Task: estimate the r2SCAN result for Ca3NiAl3Sn2 (P-62m).
Answer: per-atom electron population of the occupied Sn(5p) states 3.5 and Sn 5p-band center vs. E_F (occupied states) -1.91 eV

Task: estimate the r2SCAN result for Sr2CuAu4Ge3 (P-4m2, tetragonal).
Answer: per-atom electron population of the occupied Cu(3d) states 9.8, Cu 3d-band center vs. E_F (occupied states) -2.42 eV, per-atom electron population of the occupied Au(5d) states 9.6, Au 5d-band center vs. E_F (occupied states) -5.11 eV, per-atom electron population of the occupied Ge(4s) states 1.7 and Ge 4s-band center vs. E_F (occupied states) -8.69 eV

Q: What does r2SCAN give for Y4RhSeS2 (P2/m)?
A: The per-atom electron population of the occupied Y(4d) states is 2.0, the per-atom electron population of the occupied Rh(4d) states is 8.5, the Rh 4d-band center vs. E_F (occupied states) is -2.51 eV, the per-atom electron population of the occupied Se(4p) states is 4.6, the Se 4p-band center vs. E_F (occupied states) is -4.80 eV and the per-atom electron population of the occupied S(3p) states is 4.7.

Q: What does r2SCAN give for V6CoRh5 (Immm, orthorhombic)?
A: The per-atom electron population of the occupied V(3d) states is 3.8, the V 3d-band center vs. E_F (occupied states) is -1.98 eV, the per-atom electron population of the occupied Co(3d) states is 7.8, the Co 3d-band center vs. E_F (occupied states) is -2.13 eV, the per-atom electron population of the occupied Rh(4d) states is 8.3 and the Rh 4d-band center vs. E_F (occupied states) is -3.29 eV.

Task: estimate the r2SCAN result for NiPtCuAl (F-43m, cubic).
Answer: per-atom electron population of the occupied Al(3p) states 2.5 and Al 3p-band center vs. E_F (occupied states) -4.50 eV

Task: estimate the r2SCAN result for ScAg8In2 (C2/m, monoclinic).
Answer: per-atom electron population of the occupied In(5p) states 2.6 and In 5p-band center vs. E_F (occupied states) -3.50 eV

Q: What does r2SCAN give for YRuSn (P4/nmm, tetragonal)?
A: The per-atom electron population of the occupied Y(4d) states is 2.0, the Y 4d-band center vs. E_F (occupied states) is -2.21 eV, the per-atom electron population of the occupied Ru(4d) states is 7.5, the Ru 4d-band center vs. E_F (occupied states) is -2.06 eV, the per-atom electron population of the occupied Sn(5s) states is 1.3 and the Sn 5s-band center vs. E_F (occupied states) is -7.92 eV.

Q: What does r2SCAN give for V4ZnAlN2 (P-6m2, hexagonal)?
A: The per-atom electron population of the occupied N(2p) states is 4.1 and the N 2p-band center vs. E_F (occupied states) is -6.45 eV.

Q: What does r2SCAN+rVV10 give for Cs8CmO6 (P-1, triclinic)?
A: The per-atom electron population of the occupied Cs(5p) states is 5.9, the occupied Cs 5p band center relative to the valence band maximum is -9.09 eV, the Cm 6d orbital occupancy per atom is 1.5, the occupied Cm 6d band center relative to the VBM is -2.09 eV, the Cm 5f orbital occupancy per atom is 6.9 and the occupied Cm 5f band center relative to the VBM is -1.63 eV.

Q: What does r2SCAN give for ScMg3Ag4 (P4/mmm, tetragonal)?
A: The per-atom electron population of the occupied Sc(3d) states is 2.0, the Sc 3d-band center vs. E_F (occupied states) is -1.80 eV, the per-atom electron population of the occupied Ag(4d) states is 9.8 and the Ag 4d-band center vs. E_F (occupied states) is -5.33 eV.

Task: estimate the r2SCAN result for K2UTiO6 (Fm-3m, cubic).
Answer: per-atom electron population of the occupied Ti(3d) states 1.9, occupied Ti 3d band center relative to the valence band maximum -2.93 eV, per-atom electron population of the occupied O(2p) states 4.7 and occupied O 2p band center relative to the valence band maximum -1.97 eV

Task: estimate the r2SCAN+rVV10 result for La4AsTe3 (Cmmm, orthorhombic).
Answer: per-atom electron population of the occupied La(5d) states 2.1, per-atom electron population of the occupied La(4f) states 0.2, La 4f-band center vs. E_F (occupied states) -2.17 eV, per-atom electron population of the occupied As(4s) states 1.5, As 4s-band center vs. E_F (occupied states) -10.71 eV and per-atom electron population of the occupied As(4p) states 3.7